Compound  Case  Theory  Remark  0 K thermochemical limit for the reaction [eV]
gas-phase ion-pair formation e⁻ + SiCl2(NHtBu) → SiCl2⁻ + NHtBu⁺ (rearranged) + e⁻  -  r²SCAN-D4//ωB97X-D3(BJ)  not checked against measurements  6.33
dipolar dissociation (DD) channel e⁻ + SiFClBrI → Cl⁻ + [SiFBrI]⁺ + e⁻ (gas phase)  -  r²SCAN-D4//ωB97X-D3(BJ)  not checked against measurements  8.75
the gas-phase dissociative electron attachment e⁻ + Rh(cod) → Rh⁻ + cod  cod: 1,5-cyclooctadiene  r²SCAN-D4//ωB97X-D3(BJ)  not checked against measurements; an atom's spin-orbit lowering may be too small  2.14
dissociative ionization of gaseous ReOCl3 into ReCl3 + O⁺ + 2 e⁻ by electron impact  -  PBE0-D3(BJ)//ωB97X-D3(BJ)  not checked against measurements  20.00
gas-phase dissociative electron attachment e⁻ + Sb(OEt)2 → Sb(OEt)⁻ + OEt  -  PBE0-D3(BJ)//ωB97X-D3(BJ)  not checked against measurements; a structure keeps a stray imaginary mode  1.55
dipolar dissociation (DD) channel e⁻ + NbFCl3 → F⁻ + [NbCl3]⁺ + e⁻ (gas phase)  -  CCSD(T)//ωB97X-D3(BJ)  not checked against measurements  10.21
reaction SiH(OH)3(g) + e⁻ → Si(OH)3(g) + H⁻(g)  -  ωB97M-V//ωB97X-D3(BJ)  not checked against measurements  3.39
gas-phase dissociative ionization e⁻ + CH2=CMeCOOMe → CH3C(CH2)CO + OCH3⁺ (rearranged) + 2 e⁻  parent molecule: methyl methacrylate  ωB97M-V//ωB97X-D3(BJ)  -  11.33
gas-phase electron-impact dissociative ionization e + TaCl3I → TaCl2I⁺ + Cl + 2e  -  r²SCAN-D4//ωB97X-D3(BJ)  not checked against measurements  11.76
dissociative electron attachment to gas-phase MoCl4(OH) forming OH⁻ and MoCl4  -  PBE0-D3(BJ)//ωB97X-D3(BJ)  not checked against measurements  0.85
gas-phase electron-impact dissociative ionization e + ZnFI → ZnF⁺ + I + 2e  -  r²SCAN-D4//ωB97X-D3(BJ)  not checked against measurements  12.89
gas-phase ion-pair formation e⁻ + HfCpMe → HfCp⁺ + CH3⁻ + e⁻  -  r²SCAN-D4//ωB97X-D3(BJ)  not checked against measurements; a ground state's spin is unsure  9.03
the gas-phase dissociative ionization e⁻ + W(CO)(NH3) → W(NH3)⁺ + CO + 2 e⁻  -  r²SCAN-D4//ωB97X-D3(BJ)  not checked against measurements  7.57
gas-phase electron-impact dissociative ionization e + SeH(NH2) → Se(NH2)⁺ + H + 2e  -  B2GP-PLYP-D3(BJ)//ωB97X-D3(BJ)  not checked against measurements  11.25
gas-phase dissociative ionization e⁻ + AlCl(NEtMe) → AlCl⁺ + NEtMe + 2 e⁻  -  CCSD(T)//ωB97X-D3(BJ)  not checked against measurements  11.14
the gas-phase dissociative electron attachment e⁻ + AuMe(PF3) → AuMe + PF3⁻  -  PBE0-D3(BJ)//ωB97X-D3(BJ)  not checked against measurements  1.73
dissociative electron attachment to gas-phase C6F12O yielding CF3CFC(O)CF(CF3)2⁻ + F  parent molecule: perfluoro(2-methyl-3-pentanone)  ωB97M-V//ωB97X-D3(BJ)  not checked against measurements  1.15
gas-phase dissociative electron attachment e⁻ + GeCl3(OiPr) → GeCl2(OiPr) + Cl⁻  -  B2GP-PLYP-D3(BJ)//ωB97X-D3(BJ)  not checked against measurements  0.35
gas-phase ion-pair formation e⁻ + MoOCl(NMe2) → MoO(NMe2)⁺ + Cl⁻ + e⁻  -  PBE0-D3(BJ)//ωB97X-D3(BJ)  not checked against measurements; a ground state's spin is unsure  8.09
dissociative ionization of gaseous MoSF4 into MoF4 + S⁺ + 2 e⁻ by electron impact  -  ωB97M-V//ωB97X-D3(BJ)  not checked against measurements  13.81
reaction TaCl5(PH3)(g) + e⁻ → TaCl4(PH3)(g) + Cl⁻(g)  -  PBE0-D3(BJ)//ωB97X-D3(BJ)  not checked against measurements  0.13
gas-phase ion-pair formation e⁻ + SnMe → Sn⁺ + CH3⁻ + e⁻  -  PBE0-D3(BJ)//ωB97X-D3(BJ)  not checked against measurements  9.45
gas-phase dissociative ionization e⁻ + Si2H5(NiPr2) → SiH3SiH2N(CH(CH3)2)CHCH3⁺ + CH3 + 2 e⁻  parent molecule: (diisopropylamino)disilane  ωB97M-V//ωB97X-D3(BJ)  not checked against measurements  8.45
dissociative ionization of gaseous CF3Cl into CF2Cl + F⁺ + 2 e⁻ by electron impact  -  CCSD(T)//ωB97X-D3(BJ)  -  22.57
gas-phase formation of the bare Si⁺ ion via e⁻ + Si(NiPr2) → Si⁺ + NiPr2 + 2e⁻  -  B2GP-PLYP-D3(BJ)//ωB97X-D3(BJ)  not checked against measurements  11.89
the gas-phase dissociative ionization e⁻ + WCl5(AsH3) → WCl4(AsH3) + Cl⁺ + 2 e⁻  -  r²SCAN-D4//ωB97X-D3(BJ)  not checked against measurements  15.85
the gas-phase dissociative electron attachment e⁻ + EtOH → CH2CH2OH + H⁻  parent molecule: ethanol  CCSD(T)//ωB97X-D3(BJ)  not checked against measurements  3.60
the gas-phase ion-pair formation e⁻ + IrCl(NH2) → Ir(NH2)⁺ + Cl⁻ + e⁻  -  B2GP-PLYP-D3(BJ)//ωB97X-D3(BJ)  not checked against measurements; a ground state's spin is unsure; spin-contaminated  8.35
gas-phase dissociative ionization e⁻ + SnMe3(tBu) → SnMe3 + tBu⁺ + 2 e⁻  -  PBE0-D3(BJ)//ωB97X-D3(BJ)  not checked against measurements  9.16
gas-phase ion-pair formation e⁻ + SiMe3(OMe) → SiMe2(OMe)⁺ + CH3⁻ + e⁻  -  r²SCAN-D4//ωB97X-D3(BJ)  not checked against measurements  9.86
dissociative electron attachment to gas-phase SnOCl yielding SnO⁻ + Cl  -  B2GP-PLYP-D3(BJ)//ωB97X-D3(BJ)  not checked against measurements  1.07
dipolar dissociation (DD) channel e⁻ + HfHCl2 → Cl⁻ + [HfHCl]⁺ + e⁻ (gas phase)  -  ωB97M-V//ωB97X-D3(BJ)  not checked against measurements  8.99